Simulation summary

We ran r2SCAN+U+rVV10 on MoP5O15 in P2_1/m and found that its density of states effective mass for electrons is 21 m0, its effective conduction band density of states (300 K) is 2.4e+21 cm^-3, its splitting between the lowest CB and the next like-spin CB is 0.00 eV, its E_CBM(opposite spin) − E_CBM is 1.51 eV, its m_h* is 12 m0 and its in-plane hole effective mass is 21 m0.
We ran r2SCAN+SOC on C8H3F2NO in P2_12_12_1 and found that its spin splitting of the valence band is 0.00 meV and its conduction band spin-splitting energy is 0.00 meV.
We ran r²SCAN on Ta2Cr4Al3C3 in C2/c and found that its volume is 12 Å³ per atom.
When Y3CuGa2Al3 in P-62m is calculated with r²SCAN, the shear modulus G is 59.2 GPa, the elastic modulus is 144 GPa, the Poisson's coefficient ν is 0.22, the mass per unit volume is 5.14 g/cm³, the hydrostatic bulk modulus is 85.7 GPa and the A_U is 0.61.
When BaLaCuTe3 in Cmcm is calculated with r2SCAN+rVV10, the m_h* (∥ a) is 0.51 m0, the hole effective mass along the b axis is 0.97 m0 and the c-axis hole mass m_h,c is 1.1 m0.
We ran r²SCAN on W4Cr2Al3C3 in C2/c and found that its average W Bader charge is 0.29 e, its average Cr Bader charge is 0.68 e, its average Al Bader charge is 0.75 e and its average C Bader charge is -1.60 e.
When YGeSb in Cmcm is calculated with r²SCAN, the volume is 24 Å³ per atom.
When BaRh2InGa in P4/nmm is calculated with r²SCAN, the In quadrupolar coupling constant C_Q (absolute value) is 9.67 MHz, the highest zero-field quadrupole resonance frequency of the In nuclei is 1.61 MHz, the principal EFG component V_zz at the Ga site is -2.89 ×10²¹ V/m², the EFG asymmetry parameter η at the Ga site is 0.00, the Ga quadrupolar coupling constant C_Q (absolute value) is 11.9 MHz and the highest zero-field quadrupole resonance frequency of the Ga nuclei is 5.97 MHz.
We ran HSE on LiFe(SO4)2 in P21 and found that its theoretical VBM–CBM gap is 3.5 eV.
When MgRh2Ir in Cmmm is calculated with r²SCAN, the reflectance at 450 nm is 67 %, the reflectance at 550 nm is 75 %, the reflectance at 633 nm is 76 % and the reflectance at 650 nm is 76 %.
We ran r2SCAN+rVV10 on (H3O)2UF6 in C2/m and found that its volume is 11 Å³ per atom.
We ran r²SCAN on La2MgPd4Zn3 in P-4m2 and found that its shear modulus G is 20.7 GPa, its elastic modulus is 57.7 GPa, its Poisson's coefficient ν is 0.39, its mass per unit volume is 7.78 g/cm³, its hydrostatic bulk modulus is 91.1 GPa and its A_U is 0.19.
When Ru2TaGe in I4/mmm is calculated with r²SCAN, the unsigned on-site spin magnetic moment (Ru, w/ SOC) is 0.45 Bohr magnetons and the net spin moment with SOC is 0.92 μB per formula unit.
We ran r²SCAN on Ti10Sn6B in P-31m and found that its formation enthalpy is -0.5 eV/atom.
When ErPtAl in Pnma is calculated with r²SCAN, the N(E_F) is 0.41 per eV per atom.
When RaZnCm2S5 in I4/mcm is calculated with r²SCAN, the average Ra Bader charge is 1.55 e, the average Zn Bader charge is 0.93 e, the mean net atomic charge of curium from Bader analysis is 1.86 e and the average S Bader charge is -1.24 e.